DFT results

RPBE ΔSCF on r2SCAN+rVV10 geometries predicts that a Si atom (in SiH2; bonded to 2 H, and to 2 Si and Ni of the surface) of reacted SiH3 (split into SiH2 (on Ni and Si) and H (on Si)) on bare Pnma-NiSi(010) (shortest cell edge along b) (coverage 0.89 per nm²) (remark: not checked against measurements; the thin slab distorts; the surface is metastable, as it has a lower form; other products may be lower) has a Si 2p3/2 BE shift from Si with 4 bonded H neighbors in SiH4 vapor (WF of the adsorbate-free surface added) of -3.06 eV.
r2SCAN ΔSCF on r2SCAN+rVV10 geometries predicts that a Cl atom (bonded to Al; one of 3 alike) of intact adsorbed AlCl3 on α-cristobalite SiO2 (101) with a trimethylsiloxy grafting density of 2.4 nm⁻² and a surface OH density of 2.4 nm⁻² (coverage 0.61 per nm²) (remark: not checked against measurements; one of several forms of this termination) has a Cl 2p3/2 binding energy shift relative to Cl bonded to Al in gas-phase AlCl3 of -2.27 eV, an initial-state contribution to the Cl 2p3/2 core-level shift relative to Cl bonded to Al in gas-phase AlCl3 of -1.38 eV and a final-state term of ΔBE(Cl 2p3/2) vs. gas-phase AlCl3 (reference Cl bonded to Al) of -0.89 eV.
r2SCAN+rVV10 predicts that an inhibitor layer of acetylacetone (enol) (bound by Hacac → C5H7O2* + ½ H2) on Mo(110) (clean surface) (1.54 nm² cell) (remark: this method missed its lab check on layers' densities and losses; this form may be reached only by further steps) has a saturation packing density, limited by available sites or by a loss of over 2.0 eV in energy gain relative to the first molecule of 3.3 molecules per nm².
optB88-vdW//rev-vdW-DF2 gives the reaction AlH2(Cp)* → AlH2* + (Cp)* on Al-terminated Al3Ti(110) (remark: the same calculation in rev-vdW-DF2 missed its lab check; the saddle is mainly another motion than the bond's breaking) a forward activation barrier from the adsorbed reactant of 0.76 eV and a TS energy vs. gas-phase reactant of -1.43 eV.
r2SCAN gives an O atom (bonded to 1 In, 1 Ga and 2 Zn; 3.75 Å from the defect) at an O vacancy (charge +2; the missing O was bonded to 1 In, 2 Ga and 1 Zn; nearest metals Ga at 1.9 Å, Ga at 2.2 Å, Zn at 2.3 Å, In at 2.7 Å and Ga at 3.0 Å) in amorphous In-Ga-Zn-O (In:Ga:Zn = 2:3:1) (remark: not checked against measurements; a learned potential made the glass; without the cell's charged background, about 0.2 eV higher per unit of positive charge; with the core hole its sign may differ) an initial-state O 1s core-level shift (CLS) from the mean O binding energy in the defect-free film of 0.94 eV and an O 1s binding energy shift without final-state effects, relative to the same atom in the absence of the defect of 0.90 eV.
rev-vdW-DF2 gives the reaction CH3CCHC(CH3)O* → CH3CCHCCH3* + O* on Al-terminated θ-CuAl2(001) (remark: this method missed its lab check) a forward activation barrier from the adsorbed reactant of 0.32 eV.
rev-vdW-DF2//r2SCAN+rVV10 predicts that the reaction H(g) + H* → H2(g) (abstraction by a radical) at a surface Si atom on H-covered Si(001)-2×1, with one Ge atom just under the site (2.36 nm² cell) (remark: not checked against measurements) has a net reaction energy including product desorption, from separated reactants to separated products of -1.28 eV, a ΔE_rxn from the separated reactants to the adsorbed products, prior to desorption of -1.32 eV and an E_des of the gaseous product of 0.04 eV.
PBEsol gives wurtzite AlN with Sc on 50% of the cation sites, with the dopants filling whole columns along c (stress-free, Al24Sc24N48 cell) a longitudinal bulk acoustic wave velocity along the c axis, open circuit of 7.69 km/s.
r2SCAN gives an O atom (bonded to 1 In, 1 Ga and 1 Zn; 3.33 Å from the defect) at interstitial H (charge -1; as H on metal; nearest metals Zn at 1.7 Å, Zn at 1.8 Å, Ga at 3.3 Å, In at 3.5 Å and In at 3.6 Å) in a-InGaZnO4 (low density, 5.24 g/cc) (remark: not checked against measurements; a learned potential made the glass; usually not the lowest form at this charge; includes a lasting rearrangement of the glass; without the cell's charged background, about 0.2 eV higher per unit of positive charge; with the core hole its sign may differ) an initial-state O 1s core-level shift (CLS) from the mean O binding energy in the defect-free film of 0.00 eV and an O 1s binding energy shift without final-state effects, relative to the same atom in the absence of the defect of 0.16 eV.
a collision-limit estimate on ωB97M-V//PBE0-D3(BJ) gives the gas-phase reaction Ga(acac)3 → Ga(acac)2 + acac (acac: acetylacetonato) (remark: not checked against measurements; the program warned about an electronic state) a log10 of the upper limit to the high-pressure-limit rate constant (s⁻¹) at 200 °C of -26.8, a log10 of the upper limit to the high-pressure-limit rate constant (s⁻¹) at 300 °C of -18.4 and a log10 of the upper limit to the high-pressure-limit rate constant (s⁻¹) at 400 °C of -12.5.
RPBE gives Si at the Cu Σ11 (113) symmetric tilt GB with [1-10] tilt axis (fcc) (one solute atom per 0.85 nm²) (remark: the same calculation in r2SCAN missed its lab check) a segregation energy at the preferred site with respect to the substitutional position in bulk Cu (negative = exothermic) of -0.06 eV.
HSE06 predicts that Fe at the Si position (Fe(Si)) in orthorhombic disilicon dinitride oxide (Si2N2O) (space group Cmc2_1) (charge -2, spin 2, about C1 symmetry, nucleus: N with 2 Si at 1.64 Å and 1 Fe at 1.98 Å, 1.98 Å from the atom with the most spin, mean of 2 alike) has a ¹⁴N HFC principal value Aii (lowest in magnitude) of 1.72 MHz, a ¹⁴N A-tensor eigenvalue of intermediate magnitude of 2.44 MHz, a ¹⁴N hyperfine A-tensor eigenvalue with the largest absolute value of 3.73 MHz and a core polarisation term of the ¹⁴N isotropic HFCC of -0.47 MHz.
PBE0-D3(BJ)//ωB97X-D3(BJ) gives the polar dissociation of an isolated BCl(NH2)2 molecule to B(NH2)2⁺ and Cl⁻ by electron impact (remark: not checked against measurements) a reaction threshold energy from thermochemistry at 0 K of 7.59 eV.
rev-vdW-DF2 predicts that the reaction NH3* → NH2* + H* on Si-terminated CoSi2(111) (remark: not checked against measurements) has a reaction energy at infinite separation of the adsorbed species of -0.34 eV.
PBEsol predicts that Ge on Sn's site in rutile SnO2 (space group P42/mnm) (neutral) has a d_Ge–O (4 nearest O) of 1.95 angstrom, a Ge–O stretching force constant for the 4 nearest O neighbors of 4.1 eV/Å², a d(Ge–O) for the 5th–6th nearest O atoms of 1.96 angstrom and a k_stretch(Ge–O) for the 5th–6th nearest O of 3.3 eV/Å².
PBEsol on r2SCAN geometries gives a recoiling C atom in SiC (space group F-43m) (bonded to 4 Si, 184-atom cell at 0 K, kicked along [0.17 -1 0.01], 48° from pointing at a bonded neighbour, on a line that passes 0.7 Å from the C atom 4.3 Å ahead, one trajectory after a recoil of 20.6 eV) (remark: not checked against measurements) a max. PE over trajectory frames (perfect lattice taken as zero) of 16.57 eV.
r2SCAN predicts that Mg on Hf's site next to N on O's site in HfO2 (space group Pca21) (in its lowest form at each charge) (remark: not checked against measurements) has a lowest eigenvalue of the elastic dipole tensor in charge state +3, with the Fermi level at the VBM (positive for lattice expansion) of 3.4 eV, a P2 (principal elastic dipole components ordered P1 ≤ P2 ≤ P3, positive = expansive), q = +3, EF = E_VBM of 7.0 eV and a P1 in the +3 charge state for EF = Ev (elastic dipole principal values ordered P1 ≥ P2 ≥ P3, positive for dilatation of the crystal) of 18.0 eV.
r2SCAN+rVV10 on r2SCAN geometries gives copper interstitial in methylated silica glass (SiCOH) with two methyls per three silicon atoms (charge +1, mean over cells) (remark: not checked against measurements; the glass is a bond-switching model) a migration energy barrier to a distance of 10 Å, referenced to the lowest site of 0.79 eV.
ωB97M-V//ωB97X-D3(BJ) predicts that the gas-phase dissociation Ru(Me-amd)(CO)⁺ → Ru(CO) + Me-amd⁺ (rearranged) (Me-amd: N,N'-dimethylacetamidinato) (remark: not checked against measurements) has a D(0 K) of 5.15 eV.
transition-state theory on optB88-vdW//r2SCAN+rVV10 (no better than guessing on published processes) gives the initial uptake of bis(cyclopentadienyl)ruthenium after the inhibitor butanethiol (100 Pa; a layer with a one-molecule gap in each cell wherever it stays) on uncovered Cu(111) compared with a SiOCH surrogate, methylated amorphous SiO2 carrying 2.8 Si-bound CH3 and 1.4 OH per nm² (precursor at 10 Pa) (remark: r2SCAN+rVV10 missed its lab check on sticking probabilities; first steps on ideal surfaces, not a film's selectivity; one patch of a glass that a learned potential made; the slab may have a lower form; this approach missed its lab check on selectivity; uptake on Cu(111) is rough; uptake on SiOCH may be too low) a lg of the substrate-to-substrate uptake rate ratio, Cu(111) divided by SiOCH, T = 150 °C of -7.9 and a lg of the substrate-to-substrate uptake rate ratio, Cu(111) divided by SiOCH, T = 250 °C of -7.2.
r2SCAN+rVV10 gives a 5-layer stack of WS2 in AbA CaC AbA BcB CbC stacking (sites lettered from the bottom, anions in capitals) (remark: not checked against measurements) an average electrostatic potential at the atoms of layer 5 relative to those of layer 4 (layers numbered from the bottom) of -7.5 mV and a number of electrons transferred per unit area from layer 4 to layer 5 above it of 0.05 ×10¹² cm⁻².
LAK on r2SCAN geometries predicts that an O atom (bonded to 2 In, 1 Ga and 1 Zn; 3.26 Å from the defect) at interstitial H (charge -1; as H on metal; nearest metals Zn at 1.7 Å, In at 1.9 Å, In at 2.6 Å, Zn at 2.7 Å and In at 3.0 Å) in amorphous In-Ga-Zn-O (In:Ga:Zn = 2:1:1) (remark: such values missed their lab check; a learned potential made the glass; usually not the lowest form at this charge; the sign means little, as η is near 1) has a nuclear quadrupole coupling constant C_Q of ¹⁷O of 0.69 MHz.
PBE0-D3(BJ)//ωB97X-D3(BJ) predicts that a ligand-exchange intermediate for RuCl2(CO)3(g) + AlH3(g) → RuHCl(CO)3(g) + AlH2Cl(g) (singlet, with both the old and the new bonds) (remark: not checked against measurements) has an enthalpy relative to the separated reactants at 298 K of -241.7 kJ/mol.
RPBE on rescaled r2SCAN geometries gives a free-standing 0.81 nm diameter [100] nanowire of RuSi (space group Pm-3m) (12 atoms per repeat, as Ru6Si6, 300 K, current along the wire) (remark: not checked against measurements; functionals differ widely on its moments; its moments gain little, and may vanish with more k-points) a ballistic conductance Gb of 6.19 G₀, an area-normalized ballistic conductance of 0.920 ×10¹⁵ S/m², an area-normalized ballistic conductance relative to bulk of 2.07 and a conductivity ratio σ/σ_bulk assuming equal, constant relaxation times of 0.756.